| formula | space group | case | theory | remark | result |
|---|---|---|---|---|---|
| 4H-SiC | P63mc | interstitial C next to interstitial C, net spin 0 μB at charge +2 and 1 μB at charge +1 | DD-r2SCAN | - | mass-weighted displacement ΔQ between charge states +2 and +1 0.77 amu^½ Å; maximum displacement of any atom between the q = +2 and q = +1 geometries 0.10 angstrom |
| gas-phase protolysis Ru(CH3)Cp(CO)2 + CH3OH → Ru(CH3O)(CH3)(CO)2 + CpH | - | - | ωB97X-D3(BJ) | - | ΔS_rxn at 298 K and 1 bar 27.5 J/(mol K); zero-point energy difference (products minus reactants) -4.0 kJ mol⁻¹ |
| wurtzite GaN | P63mc | Ru on Ga's site, charge +2, spin 1/2, about Cs symmetry, nucleus: Ga with 4 N at 1.93 to 2.03 Å, 3.26 Å from the atom with the most spin | PBEsol on HSE06 geometries | the isotropic part lacks core polarization | isotropic hyperfine parameter a(⁶⁹Ga) 20.7 MHz; anisotropic part (A∥ − a_iso)/2 of the ⁶⁹Ga hyperfine interaction 6.68 MHz |
| θ-Al2O3 | C2/m | Mg on Al's site next to a vacancy of O, charge 0, spin 1/2, on the O site with 3 Al at a mean 1.83 Å and the Al site with 6 O at a mean 1.93 Å, about C1 symmetry, nucleus: Mg with 5 O at 1.95 to 2.10 Å, part of the defect, 3.33 Å from the atom with the most spin | PBEsol on HSE06 geometries | this charge is never the stable one | ²⁵Mg quadrupolar coupling constant C_Q 12.7 MHz; atomic spin population (Voronoi partitioning) 0.108 electrons |
| gaseous Hf(allyl)(NMe2)3 | - | name: (allyl)tris(dimethylamido)hafnium | G0W0@ωB97X-D3(BJ)//ωB97X-D3(BJ) | not checked against measurements | ionisation energy of occupied level 19, counted from the highest, degenerate levels grouped 19.5 eV; ionisation energy of occupied level 20, counted from the highest, degenerate levels grouped 21.4 eV; ionisation energy of occupied level 21, counted from the highest, degenerate levels grouped 22.5 eV; ionisation energy of occupied level 22, counted from the highest, degenerate levels grouped 24.9 eV; ionisation energy of occupied level 23, counted from the highest, degenerate levels grouped 26.7 eV; ionisation energy of occupied level 24, counted from the highest, degenerate levels grouped 39.1 eV |
| (10-10)-oriented AlN whose outermost Al atoms each carry one OH and whose outermost N atoms each carry one H | - | Mo atom (bonded to 2 O and 2 Cl, and to 2 O of the surface) of intact adsorbed MoO2Cl2, areal coverage of 1.08 per square nanometer | r2SCAN on r2SCAN+rVV10 geometries | the surface is metastable, as it has a lower form; less sure, as electrons probably drifted into a level that the hole pulls down | Bader charge on Mo in the core-hole state, including the charge of the hole 2.29 e; Bader electron gain ΔN of the adsorbate in response to core ionization (overestimates the transferred charge) 0.25 |
| vanadium (V) | Im-3m, #229 | interstitial F (F_i) diffusion | RPBE + harmonic transition-state theory on rescaled r2SCAN geometries and vibrations | not checked against measurements; run without spin, though r2SCAN would give the crystal moments | common logarithm of the diffusion constant in m² s⁻¹ at 100 °C -14.4; common logarithm of the diffusion constant in m² s⁻¹ at 400 °C -11.1; common logarithm of the diffusion constant in m² s⁻¹ at 800 °C -9.7; activation energy for diffusion from the Arrhenius slope at 400 °C 0.54 eV; log10 D_0 (D_0 in m²/s, T = 400 °C) -7.1 |
| α-quartz SiO2 (0001), 9.7 F/nm² | - | etch step (*O)2SiF2 + Cl2(g) → (*O)SiClF2 + *OCl (Cl2 breaking the Si-O back bond), A = 1.44 nm² per surface cell | r2SCAN+rVV10 | this method missed its lab check on barriers; a lower path may exist | energy barrier from the adsorbed state 2.69 eV; saddle-point energy relative to the separated reactants 2.47 eV; backward reaction barrier 0.67 eV; largest cumulative energy rise between any state and a later one on the reaction pathway 2.69 eV |
| transition state of the gas-phase addition Mo((CH3)3CN)2(N(CH3)2)2 + SiH4 → Mo((CH3)3CNH)((CH3)3CN)(N(CH3)2)2(SiH3) | - | singlet pathway | ωB97X-D3(BJ) | - | bond-breaking H···Si distance 2.24 angstrom; Mayer bond order of the breaking H–Si bond 0.41; bond-forming Mo···Si distance 3.71 angstrom; forming-bond Mo-Si Mayer BO 0.19; bond-forming H···N distance 1.10 angstrom; forming-bond H-N Mayer BO 0.65 |
| reaction of PtCl2(CO)2 with CH3SH to form Pt(CH3S)Cl(CO)2 and HCl in the gas phase | - | - | ωB97X-D3(BJ) | - | ΔS_rxn at 298 K and 1 bar -23.4 J/(mol K); zero-point energy difference (products minus reactants) -3.3 kJ mol⁻¹ |
| O vacancy with added 2 H near the interface of SiO2 on relaxed Si0.25Ge0.75(001) | - | a-SiO2 side of interface 1, d = 0.0 Å | HISS | one site in one model; one charge is only metastable; the passivant doesn't stay bonded at the defect; the same calculation in HSE06 missed its lab check | trap energy E_T − E_V for the +2/0 transition, with respect to the Si0.25Ge0.75 valence band -1.53 eV; trap energy E_T − E_V for the +1/0 transition, with respect to the Si0.25Ge0.75 valence band -3.15 eV |
| monoclinic HfO2(001) hydroxylated to 7.6 bridged OH groups/nm² | - | N atom (bonded to 2 C and Hf; one of 2 alike) of intact adsorbed HfCp(NMe2)3, areal coverage of 0.95 per square nanometer | PBEsol ΔSCF on r2SCAN+rVV10 geometries | not checked against measurements; partly dissociated, with a bond stretched by over 18%; at best metastable, as a reacted form is lower | core-level N 1s binding-energy shift relative to N bonded to 2 C and Hf in gaseous HfCp(NMe2)3, a mean over 3 such atoms -0.43 eV |